Simulation summary

With DFT (PBEsol), we obtain for BiCuS₂ (space group R3m, no. 160) a density of electronic states g(E) within roughly 0.2 eV on either side of the Fermi level of 0.489 states/eV per atom and a Fermi velocity averaged over the Fermi surface of 4.514 10⁵ m/s.
With DFT (LDA), we obtain for PbSb (space group P-6m2, no. 187) a density of electronic states g(E) within roughly 0.2 eV on either side of the Fermi level of 0.555 states/eV per atom.
With DFT (PBEsol), we obtain for FeMnGe (space group P6₃/mmc, no. 194) (+1% biaxial strain in the (0001) plane, other dimensions held) a density of electronic states g(E) within roughly 0.2 eV on either side of the Fermi level of 0.828 states/eV per atom, a spin polarization P close to the Fermi level of 0.20 %, a maximum local spin moment of 2.273 μ_B, a strain energy of 3.983 meV per atom and an average in-plane stress (tensile positive) of 5.247 GPa.
Calculations on MoZrN₂ (space group P-3m1, no. 164) (at 5 GPa) with revTPSS (remark: doubtful) yield a density of electronic states g(E) within roughly 0.2 eV on either side of the Fermi level of 0.297 states/eV per atom.